DFT results

transition-state theory with Eckart tunneling on ωB97M-V//ωB97X-D3(BJ) gives the vapor-phase conversion of IrCl(CO)2 into IrH(NH2)Cl(CO)2 via NH3 oxidative addition (remark: this method missed its lab check on rates; may be far slower at low pressure; the pair may be trapped as a complex) a log10 k_HPL at 100 °C (k in cm³/molecule/s) of -16.1, a log10 k_HPL at 200 °C (k in cm³/molecule/s) of -15.6, a log10 k_HPL at 300 °C (k in cm³/molecule/s) of -15.3 and a log10 k_HPL at 400 °C (k in cm³/molecule/s) of -15.0.
transition-state theory with Eckart tunneling on PBE0-D3(BJ)//ωB97X-D3(BJ) gives the gas-phase protolysis MoO2F2 + HCl → MoO2ClF + HF (remark: the same calculation in ωB97M-V missed its lab check on rates) a log10 k_HPL at 100 °C (k in cm³/molecule/s) of -18.1, a log10 k_HPL at 200 °C (k in cm³/molecule/s) of -17.1, a log10 k_HPL at 300 °C (k in cm³/molecule/s) of -16.4 and a log10 k_HPL at 400 °C (k in cm³/molecule/s) of -15.9.
transition-state theory with Eckart tunneling on ωB97M-V//ωB97X-D3(BJ) predicts that the reaction of TiF4 with Si2H6 to form Ti(SiH3)F3 and SiH3F in the gas phase (remark: not checked against measurements) has a log10 k_HPL at 100 °C (k in cm³/molecule/s) of -35.9, a log10 k_HPL at 200 °C (k in cm³/molecule/s) of -31.2, a log10 k_HPL at 300 °C (k in cm³/molecule/s) of -28.1 and a log10 k_HPL at 400 °C (k in cm³/molecule/s) of -25.9.
transition-state theory with Eckart tunneling on PW6B95-D3(BJ)//ωB97X-D3(BJ) predicts that the gas-phase reaction Si(CH3)3(N(CH3)2) + SiCl(OSiH3)3 → SiCl(CH3)3 + Si(OSiH3)3(N(CH3)2) (second reactant: a molecular model of a chloride; surface modeled: silica) (remark: not checked against measurements; part of the path wasn't followed, so the barrier may be higher) has a log10 k_HPL at 100 °C (k in cm³/molecule/s) of -31.3, a log10 k_HPL at 200 °C (k in cm³/molecule/s) of -28.7, a log10 k_HPL at 300 °C (k in cm³/molecule/s) of -26.9 and a log10 k_HPL at 400 °C (k in cm³/molecule/s) of -25.7.
transition-state theory with Eckart tunneling on PW6B95-D3(BJ)//ωB97X-D3(BJ) gives WOCl4 + H2O → W(OH)2Cl4 (addition, gas phase) (remark: not checked against measurements; may be far slower at low pressure) a log10 k_HPL at 100 °C (k in cm³/molecule/s) of -25.2, a log10 k_HPL at 200 °C (k in cm³/molecule/s) of -22.8, a log10 k_HPL at 300 °C (k in cm³/molecule/s) of -21.1 and a log10 k_HPL at 400 °C (k in cm³/molecule/s) of -19.9.
transition-state theory with Eckart tunneling on r²SCAN-D4//ωB97X-D3(BJ) gives the gas-phase silylation Mo(CH2CHCH2)Cp(CO)2 + SiH4 → Mo(SiH3)Cp(CO)2 + CH3CHCH2 (remark: not checked against measurements; part of the path wasn't followed, so the barrier may be higher) a log10 k_HPL at 100 °C (k in cm³/molecule/s) of -28.1, a log10 k_HPL at 200 °C (k in cm³/molecule/s) of -24.9, a log10 k_HPL at 300 °C (k in cm³/molecule/s) of -22.8 and a log10 k_HPL at 400 °C (k in cm³/molecule/s) of -21.2.
transition-state theory with Eckart tunneling on ωB97M-V//ωB97X-D3(BJ) gives the gas-phase ligand exchange MoOCl4 + SiH2I2 → MoOCl3I + SiH2ClI (remark: not checked against measurements) a log10 k_HPL at 100 °C (k in cm³/molecule/s) of -25.7, a log10 k_HPL at 200 °C (k in cm³/molecule/s) of -23.5, a log10 k_HPL at 300 °C (k in cm³/molecule/s) of -22.1 and a log10 k_HPL at 400 °C (k in cm³/molecule/s) of -21.0.
transition-state theory with Eckart tunneling on r²SCAN-D4//ωB97X-D3(BJ) gives the gas-phase silylation Pt(MeCp)(CH3)3 + SiH4 → Pt(SiH3)(CH3)3 + MeCpH (MeCpH: 1-methylcyclopentadiene) (remark: not checked against measurements) a log10 k_HPL at 100 °C (k in cm³/molecule/s) of -30.4, a log10 k_HPL at 200 °C (k in cm³/molecule/s) of -26.9, a log10 k_HPL at 300 °C (k in cm³/molecule/s) of -24.6 and a log10 k_HPL at 400 °C (k in cm³/molecule/s) of -23.0.
transition-state theory with Eckart tunneling on CCSD(T)//ωB97X-D3(BJ) predicts that the reaction of InCl3 with SiH4 to form In(SiH3)Cl2 and HCl in the gas phase (remark: not checked against measurements; its basis overbinds saddles with such heavy atoms, so the barrier is probably too low) has a log10 k_HPL at 100 °C (k in cm³/molecule/s) of -31.8, a log10 k_HPL at 200 °C (k in cm³/molecule/s) of -27.8, a log10 k_HPL at 300 °C (k in cm³/molecule/s) of -25.1 and a log10 k_HPL at 400 °C (k in cm³/molecule/s) of -23.1.
transition-state theory with Eckart tunneling on ωB97M-V//ωB97X-D3(BJ) gives the gas-phase ligand exchange Pt(MeCp)(CH3)3 + SiH2Cl2 → PtH(MeCp)(CH3)2 + SiHCl2CH3 (remark: not checked against measurements; part of the path wasn't followed, so the barrier may be higher) a log10 k_HPL at 100 °C (k in cm³/molecule/s) of -37.6, a log10 k_HPL at 200 °C (k in cm³/molecule/s) of -33.1, a log10 k_HPL at 300 °C (k in cm³/molecule/s) of -30.1 and a log10 k_HPL at 400 °C (k in cm³/molecule/s) of -28.0.
transition-state theory with Eckart tunneling on PW6B95-D3(BJ)//ωB97X-D3(BJ) predicts that the gas-phase oxidative addition of SiH2Cl2 to Rh(acac) to give Rh(SiH2Cl)(acac)Cl (acac: acetylacetonate) (remark: the same calculation in ωB97M-V missed its lab check on rates; in ωB97M-V at 300 °C it's limited by collisions, so only an upper bound; a ground state's spin is unsure; needs a change of spin, so may be far slower; overstated, as the saddle lies below the reactants; may be far slower at low pressure) has a base-10 logarithm of the bimolecular rate constant in cm³ molecule⁻¹ s⁻¹ for the singlet path at 100 °C in the high-pressure limit of -9.6, a base-10 logarithm of the bimolecular rate constant in cm³ molecule⁻¹ s⁻¹ for the singlet path at 200 °C in the high-pressure limit of -9.5, a base-10 logarithm of the bimolecular rate constant in cm³ molecule⁻¹ s⁻¹ for the singlet path at 300 °C in the high-pressure limit of -9.5 and a base-10 logarithm of the bimolecular rate constant in cm³ molecule⁻¹ s⁻¹ for the singlet path at 400 °C in the high-pressure limit of -9.4.
transition-state theory with Eckart tunneling on PBE0-D3(BJ)//ωB97X-D3(BJ) predicts that the gas-phase reaction WCl5 + cyclo[OSiH2OSiH2] → W(OSiH2OSiH2Cl)Cl4 (second reactant: a molecular model of a siloxane ring of two Si; surface modeled: silica) (remark: not checked against measurements; overstated, as the saddle lies below the reactants; strong spin-orbit coupling is left out) has a log10 k_HPL at 100 °C (k in cm³/molecule/s) of -9.6, a log10 k_HPL at 200 °C (k in cm³/molecule/s) of -9.6, a log10 k_HPL at 300 °C (k in cm³/molecule/s) of -9.9 and a log10 k_HPL at 400 °C (k in cm³/molecule/s) of -10.4.